DFT results

When Sc3CuZn2N in Fd-3m is calculated with r2SCAN, the mass density is 5.41 g cm⁻³, the energy above the convex hull of competing phases is 18 meV atom⁻¹, the cohesion energy is 4.25 eV/atom and the N(E_F) is 0.71 per eV per atom.

When RbIn9As8Te2 in #160 is calculated with r²SCAN+rVV10, the mass density is 5.39 g cm⁻³, the energy above the convex hull of competing phases is 90 meV atom⁻¹, the cohesion energy is 3.08 eV/atom and the N(E_F) is 0.19 per eV per atom.

We ran r2SCAN on L12 MnPt3 in #221 and found that its mass density is 17.80 g cm⁻³, its energy above the convex hull of competing phases is -41 meV atom⁻¹, its cohesion energy is 5.58 eV/atom and its N(E_F) is 0.72 per eV per atom.

When Ca2Sn5Te8 in #123 is calculated with r2SCAN, the mass density is 5.67 g cm⁻³, the energy above the convex hull of competing phases is 78 meV atom⁻¹, the cohesion energy is 3.19 eV/atom and the N(E_F) is 0.55 per eV per atom.

We ran r2SCAN on SrRuSn2 in #63 and found that its mass density is 7.24 g cm⁻³, its energy above the convex hull of competing phases is 59 meV atom⁻¹, its cohesion energy is 4.06 eV/atom and its N(E_F) is 0.59 per eV per atom.

When RbPaO3 in #221 is calculated with r2SCAN, the mass density is 7.19 g cm⁻³ and the cohesion energy is 6.49 eV/atom.

We ran r2SCAN on IrV3O9 in #188 and found that its mass density is 3.60 g cm⁻³, its energy above the convex hull of competing phases is 26 meV atom⁻¹ and its cohesion energy is 5.73 eV/atom.

We ran r²SCAN+rVV10 on Cs8(SH)3(SeH)3S·H2O in #6 (no spin) and found that its mass density is 3.94 g cm⁻³ and its cohesion energy is 3.00 eV/atom.